Calculated properties

## single Rh adatom at a close-packed step of Nb(110)
transition-state theory on RPBE with PBEsol's prefactor results
remark: the same calculation in r2SCAN+rVV10 missed its lab check on barriers; the slab's magnetism may be an artefact
k_edge per path for hopping along the step foot (T = 25 °C): 59000 s⁻¹
k_edge per path for hopping along the step foot (T = 100 °C): 1.9e+06 s⁻¹
k_edge per path for hopping along the step foot (T = 250 °C): 1e+08 s⁻¹
k_edge per path for hopping along the step foot (T = 400 °C): 9.5e+08 s⁻¹

## isolated W adatom at the A-type step (square microfacet) of Os(0001)
transition-state theory on PBEsol with r2SCAN+rVV10's prefactor results
remark: the same calculation in r2SCAN+rVV10 missed its lab check on barriers
k_edge per path for hopping along the step foot (T = 25 °C): 8.8e-15 s⁻¹
k_edge per path for hopping along the step foot (T = 100 °C): 1.9e-09 s⁻¹
k_edge per path for hopping along the step foot (T = 250 °C): 0.0024 s⁻¹
k_edge per path for hopping along the step foot (T = 400 °C): 5.7 s⁻¹

## single Rh adatom at a close-packed step of Au(100)
transition-state theory on PBEsol with r2SCAN+rVV10's prefactor results
remark: the same calculation in r2SCAN+rVV10 missed its lab check on barriers; a lower route may have been missed; the adatom is metastable, as it's lower once it enters or rearranges the surface; functionals disagree on its spin
k_edge per path for hopping along the step foot (T = 25 °C): 2.6 s⁻¹
k_edge per path for hopping along the step foot (T = 100 °C): 720 s⁻¹
k_edge per path for hopping along the step foot (T = 250 °C): 440000 s⁻¹
k_edge per path for hopping along the step foot (T = 400 °C): 1.6e+07 s⁻¹